DFT results

crystal & symmetry & case & method & free-carrier plasma energy [eV] \\
\hline
Ti$_{5}$Mo$_{3}$ & C2/m & wavelength: 555, thickness: 200 & r²SCAN, from the optical spectrum & 3.26 \\
Y$_{2}$Al$_{2}$Ge$_{3}$ & C2/m & - & r²SCAN, from the optical spectrum & 2.65 \\